Crystal; Symmetry; System; Method; Remark; Result; experiment
TiVSi4; C2/m; neutral V vacancy, 36-atom cell, from the pure elements; r2SCAN; -; formation energy E_f 1.54 eV; -
HfZr4C4; I4/m, #87; (001) face, 9.3-Å-thick slab; r2SCAN+SOC; doubtful; DOS near EF (about ±0.2 eV) 0.326 states/eV per atom; -
VTeSe4; C2/m, #12; isolated sheet, 2-layer slab; HSEsol; -; ionization potential (IP) 5.76 eV; -
GeSb2S4; R3m; neutral S vacancy (site 1 of 4), 28-atom cell, from the pure elements; vdW-DF-cx; doubtful: it includes the strain energy of another functional's geometry; formation energy E_f 2.26 eV; -
PtCuAl; -; (110) slab, thickness ~8 Å, Co replacing the outermost Cu atoms; PBEsol; -; magnetic moment per atom 0.29 μB per atom; -
4H-gallium selenide; -; isolated sheet, 3-layer slab; LDA; -; electron affinity χ 4.14 eV; GaSe (phase not stated): electron affinity 3.35 eV
CoNi4Ag3; Cmmm, #65; -; EAM (force field); -; "VRH shear modulus G 34.73 GPa; VRH Young's modulus 95.60 GPa; max. Γ phonon freq. (computed cell) 238.4 cm⁻¹; νH 0.376; longitudinal sound velocity vl (polycrystalline) 4.333 km/s; shear sound speed (polycrystalline) 1.929 km/s"; -
Al4TiGeO10; Amm2, #38; silicon replacing aluminum (site 2 of 2), dopant: Si, 25%; TASK; doubtful; "total spin magnetic moment of the cell 0.143 μ_B; largest on-site spin moment 0.437 μ_B"; -
ordered In0.6Ga0.4P; I-4m2, #119; (100) face, 4.0-Å-thick slab; v2-sregTM; -; ionization potential (IP) 5.44 eV; -
CaRhCoP2; I-4m2, #119; -; PET-OMat-S (machine-learned potential); -; "VRH shear modulus G 64.41 GPa; VRH Young's modulus 162.2 GPa; second-order elastic constant C11 198.0 GPa; second-order elastic constant C12 56.64 GPa; second-order elastic constant C13 80.23 GPa; second-order elastic constant C33 179.2 GPa"; -
PdCo2NiGe2; P3m1, #156; iron replacing nickel, 1 of 6 replaced; HSE06; -; "DOS near EF (about ±0.4 eV) 0.229 states/eV per atom; spin polarisation of the electronic states near the Fermi level -10.14 %; largest on-site spin moment 2.458 μ_B"; -
MgCd7Te8; I-42m; -; HSE06; -; "calculated width of the largest electronic gap close to EF 1.720 eV; calculated HOMO-LUMO gap 1.720 eV"; -
Cu2MnSiS4; I-42m; -; PBEsol; -; Debye temperature from elastic constants 347.9 K; -
Y3AlC; Pm-3m; Hg substituting for Al, 1 in 8; r2SCAN+D3(BJ); doubtful; "total spin magnetic moment of the cell 0.481 μ_B; largest on-site spin moment 0.105 μ_B"; -
Ca4MnCu5Ni2As8; I-42m, #121; -; PBEsol; -; ΔEf -0.55 eV per atom; -
Fr3OI; P6_3/mmc, #194; (10-10) face, 14.1-Å-thick slab; TM; doubtful: it includes the strain energy of another functional's geometry; surface energy γ 0.12 J/m2; -
ordered Mg0.25Zn0.75S0.75Se0.25; P3m1, #156; (11-20) face, 5.8-Å-thick slab; HSE06; -; electron affinity χ 3.02 eV; -
RbTl2F7; Cmmm; (100) surface, 3.4 Å film; HSE06; -; electron affinity χ 6.17 eV; -
Hf5MoSi4; P4/m, #83; neutral hafnium self-interstitial, 30-atom supercell; r2SCAN+SOC; -; DOS near EF (about ±0.4 eV) 0.471 states/eV per atom; -
Ga5AlSn; P4/mmm, #123; neutral gallium antisite on the tin site, 28-atom supercell; HSE06; -; DOS near EF (about ±0.4 eV) 0.350 states/eV per atom; -
WIr5Al4; P4/mmm, #123; (110) face, 4.1-Å-thick slab; HSE06; -; calculated band-gap energy 0.00 eV; -
Ti2W2N3; I4/mmm; neutral W interstitial, 35-atom cell; PBEsol; -; DOS near EF (about ±0.4 eV) 0.419 states/eV per atom; -
La2Pd3CuAl4; P-4m2, #115; neutral copper antisite on the palladium site (5-fold site), 30-atom supercell; r2SCAN; -; DOS near EF (about ±0.4 eV) 0.667 states/eV per atom; -
PdPtCuAl; Fmmm; -; r2SCAN; -; calculated band-gap energy 0.00 eV; -